Computed values

chromium ruthenium silicide CrRu5Si4 (P4/mmm) | DFT (LDA) (remark: not the ground state) | net moment: 0.00 μB per atom
CaFe2Si2 (I4/mmm), -3% uniaxial strain along [001], other dimensions held | PBEsol+SOC | net moment: 0.20 μB per atom
manganese cadmium sulfide MnCdS2 (P-4m2), in the MnCoS2 lattice | LDA (VWN) | net moment: 0.94 μB per atom
UFeGa (P-62m), +2.4% uniaxial strain along [0001] | DFT-PBEsol | net moment: 0.22 μB per atom
CrCu2GeSe4 (I-42m), (001) in-plane biaxial strain of +3% | BLYP | net moment: 0.50 μB per atom
neodymium aluminum hydride NdAlH6 (R-3m) | PBEsol+U+SOC (remark: not the ground state) | net moment: 0.37 μB per atom
RhSeSO8 (Cm), under 8 GPa | r2SCAN+D3(BJ) | net moment: 0.09 μB per atom
MnGeO3 ilmenite, (0001) in-plane biaxial strain of -0.5% | r2SCAN+rVV10 | net moment: 0.00 μB per atom